DFT results

[r²SCAN] rhombohedral Ru2NiSc4 in R-3m: N_3d(EF) of Sc in states/(eV·Sc atom) = 0.48, N_3d(EF) of Ni in states/(eV·Ni atom) = 0.21, N_4d(EF) of Ru in states/(eV·Ru atom) = 0.13
[r²SCAN] tetragonal Al9Ga2Ag in P4/mmm: N_4d(EF) of Ag in states/(eV·Ag atom) = 0.082, N_4s(EF) of Ga in states/(eV·Ga atom) = 0.083, N_4p(EF) of Ga in states/(eV·Ga atom) = 0.35, N_3p(EF) of Al in states/(eV·Al atom) = 0.29
[r²SCAN] hexagonal BiAuAg6 in P-6m2: N_4d(EF) of Ag in states/(eV·Ag atom) = 0.042, N_5d(EF) of Au in states/(eV·Au atom) = 0.048, N_6s(EF) of Bi in states/(eV·Bi atom) = 0.047, N_6p(EF) of Bi in states/(eV·Bi atom) = 0.52
[r²SCAN] tetragonal PtRhTa2 in I4/mmm: N_5d(EF) of Ta in states/(eV·Ta atom) = 0.83, N_4d(EF) of Rh in states/(eV·Rh atom) = 0.33, N_5d(EF) of Pt in states/(eV·Pt atom) = 0.18
[r²SCAN] orthorhombic In4RuLa in Cmcm: N_5d(EF) of La in states/(eV·La atom) = 0.53, N_4f(EF) of La in states/(eV·La atom) = 0.087, N_4d(EF) of Ru in states/(eV·Ru atom) = 0.80, N_5s(EF) of In in states/(eV·In atom) = 0.044, N_5p(EF) of In in states/(eV·In atom) = 0.27
[r²SCAN] tetragonal Pt3RuTh2Si4 in P-4m2: N_6d(EF) of Th in states/(eV·Th atom) = 0.42, N_5f(EF) of Th in states/(eV·Th atom) = 0.21, N_4d(EF) of Ru in states/(eV·Ru atom) = 0.31, N_5d(EF) of Pt in states/(eV·Pt atom) = 0.099, N_3p(EF) of Si in states/(eV·Si atom) = 0.18
[r²SCAN] tetragonal MnWNb6 in I4/mmm: N_4d(EF) of Nb in states/(eV·Nb atom) = 0.83, N_5d(EF) of W in states/(eV·W atom) = 0.62, N_3d(EF) of Mn in states/(eV·Mn atom) = 1.10
[r²SCAN] monoclinic RhBa3C4 in C2/m: N_5d(EF) of Ba in states/(eV·Ba atom) = 0.67, N_4d(EF) of Rh in states/(eV·Rh atom) = 0.15, N_2p(EF) of C in states/(eV·C atom) = 0.20
[r2SCAN+rVV10] tetragonal BiNiBaAs in P4/nmm: N_5d(EF) of Ba in states/(eV·Ba atom) = 0.73, N_3d(EF) of Ni in states/(eV·Ni atom) = 1.08, N_6s(EF) of Bi in states/(eV·Bi atom) = 0.039, N_6p(EF) of Bi in states/(eV·Bi atom) = 0.53, N_4s(EF) of As in states/(eV·As atom) = 0.016, N_4p(EF) of As in states/(eV·As atom) = 0.68
[r²SCAN] monoclinic Zn4Rh2Ca3 in C2/m: N_3d(EF) of Ca in states/(eV·Ca atom) = 0.30, N_4d(EF) of Rh in states/(eV·Rh atom) = 0.32, N_3d(EF) of Zn in states/(eV·Zn atom) = 0.007
[r²SCAN] SrLa2Rh in P63/mmc: N_4d(EF) of Sr in states/(eV·Sr atom) = 0.78, N_5d(EF) of La in states/(eV·La atom) = 0.72, N_4f(EF) of La in states/(eV·La atom) = 0.064, N_4d(EF) of Rh in states/(eV·Rh atom) = 0.10
[r²SCAN] cubic Si64Se in P-43m: N_3p(EF) of Si in states/(eV·Si atom) = 0.056, N_4p(EF) of Se in states/(eV·Se atom) = 1.68
[r²SCAN] orthorhombic Ru5CoHf6 in Immm: N_5d(EF) of Hf in states/(eV·Hf atom) = 0.36, N_3d(EF) of Co in states/(eV·Co atom) = 0.31, N_4d(EF) of Ru in states/(eV·Ru atom) = 0.18
[r²SCAN] Y2AuGa3 in Fmmm: N_4d(EF) of Y in states/(eV·Y atom) = 0.76, N_5d(EF) of Au in states/(eV·Au atom) = 0.098, N_4s(EF) of Ga in states/(eV·Ga atom) = 0.009, N_4p(EF) of Ga in states/(eV·Ga atom) = 0.28
[r²SCAN] TiRh6Ge in P4/mmm: N_3d(EF) of Ti in states/(eV·Ti atom) = 0.24, N_4d(EF) of Rh in states/(eV·Rh atom) = 0.58, N_4s(EF) of Ge in states/(eV·Ge atom) = 0.057, N_4p(EF) of Ge in states/(eV·Ge atom) = 0.096
[r²SCAN] monoclinic PdNi3TiZr2As4 in Pm: N_4d(EF) of Zr in states/(eV·Zr atom) = 0.25, N_3d(EF) of Ti in states/(eV·Ti atom) = 0.43, N_3d(EF) of Ni in states/(eV·Ni atom) = 0.19, N_4d(EF) of Pd in states/(eV·Pd atom) = 0.076, N_4s(EF) of As in states/(eV·As atom) = 0.005, N_4p(EF) of As in states/(eV·As atom) = 0.069
[r²SCAN] orthorhombic Pt5RhMg2 in Pbam: N_4d(EF) of Rh in states/(eV·Rh atom) = 1.36, N_5d(EF) of Pt in states/(eV·Pt atom) = 0.73
[r²SCAN] orthorhombic IrSc3 in Immm: N_3d(EF) of Sc in states/(eV·Sc atom) = 0.82, N_5d(EF) of Ir in states/(eV·Ir atom) = 0.28
[r²SCAN] Mg14ZrAl in P-6m2: N_4d(EF) of Zr in states/(eV·Zr atom) = 1.52, N_3p(EF) of Al in states/(eV·Al atom) = 0.60
[r²SCAN] orthorhombic Al3Zn5Ca2 in Ibam: N_3d(EF) of Ca in states/(eV·Ca atom) = 0.44, N_3d(EF) of Zn in states/(eV·Zn atom) = 0.011, N_3p(EF) of Al in states/(eV·Al atom) = 0.52
[r²SCAN] monoclinic Ga2RuLa8 in C2/m: N_5d(EF) of La in states/(eV·La atom) = 0.74, N_4f(EF) of La in states/(eV·La atom) = 0.093, N_4d(EF) of Ru in states/(eV·Ru atom) = 0.41, N_4s(EF) of Ga in states/(eV·Ga atom) = 0.015, N_4p(EF) of Ga in states/(eV·Ga atom) = 0.16
[r²SCAN] cubic AuPdZrSc in F-43m: N_3d(EF) of Sc in states/(eV·Sc atom) = 0.95, N_4d(EF) of Zr in states/(eV·Zr atom) = 1.50, N_4d(EF) of Pd in states/(eV·Pd atom) = 0.26, N_5d(EF) of Au in states/(eV·Au atom) = 0.13
[r²SCAN] trigonal Ga6Ni2Co in P-3m1: N_3d(EF) of Co in states/(eV·Co atom) = 1.12, N_3d(EF) of Ni in states/(eV·Ni atom) = 0.40, N_4s(EF) of Ga in states/(eV·Ga atom) = 0.048, N_4p(EF) of Ga in states/(eV·Ga atom) = 0.30
[r²SCAN] tetragonal Al2CuCr in P4/mmm: N_3d(EF) of Cr in states/(eV·Cr atom) = 0.50, N_3d(EF) of Cu in states/(eV·Cu atom) = 0.053, N_3p(EF) of Al in states/(eV·Al atom) = 0.12
[r²SCAN] hexagonal Ga3CoNd8 in P63mc: N_5d(EF) of Nd in states/(eV·Nd atom) = 0.26, N_3d(EF) of Co in states/(eV·Co atom) = 0.15, N_4s(EF) of Ga in states/(eV·Ga atom) = 0.010, N_4p(EF) of Ga in states/(eV·Ga atom) = 0.15
[r2SCAN+rVV10] monoclinic Cu2SrBa3 in C2/m: N_5d(EF) of Ba in states/(eV·Ba atom) = 0.95, N_4d(EF) of Sr in states/(eV·Sr atom) = 0.69, N_3d(EF) of Cu in states/(eV·Cu atom) = 0.050
[r²SCAN] RhPtAl in I4mm: N_4d(EF) of Rh in states/(eV·Rh atom) = 0.67, N_5d(EF) of Pt in states/(eV·Pt atom) = 0.35, N_3p(EF) of Al in states/(eV·Al atom) = 0.14
[r²SCAN] CaYNi in C2/m: N_3d(EF) of Ca in states/(eV·Ca atom) = 0.43, N_4d(EF) of Y in states/(eV·Y atom) = 1.03, N_3d(EF) of Ni in states/(eV·Ni atom) = 0.35
[r²SCAN] Ba3MgAg2 in P4/mmm: N_5d(EF) of Ba in states/(eV·Ba atom) = 1.21, N_4d(EF) of Ag in states/(eV·Ag atom) = 0.035
[r²SCAN] monoclinic NiMg5 in C2/m: N_3d(EF) of Ni in states/(eV·Ni atom) = 0.44
[r²SCAN] orthorhombic AuNb3N in Cmcm: N_4d(EF) of Nb in states/(eV·Nb atom) = 0.86, N_5d(EF) of Au in states/(eV·Au atom) = 0.15, N_2p(EF) of N in states/(eV·N atom) = 0.055
[r²SCAN] CrRh4CuAl2 in P4/mmm: N_3d(EF) of Cr in states/(eV·Cr atom) = 0.53, N_4d(EF) of Rh in states/(eV·Rh atom) = 0.44, N_3d(EF) of Cu in states/(eV·Cu atom) = 0.23, N_3p(EF) of Al in states/(eV·Al atom) = 0.070